First-principles data

m-zirconia, carbon dopant on an oxygen site ($\mathrm{C_{O}}$), oxygen site having 3 zirconium neighbours, mean distance 2.09 Å, excess of spin-up over spin-down worth 2 μB at charge +2 and 1 μB at charge +1, charge +1 relaxed to a metastable form / HISS (remark: one charge is never the lowest (negative U); the spin is unsure; such barriers missed their lab check, and real ones can be far lower) / Marcus barrier for electron capture in charge state +2: 0.40 eV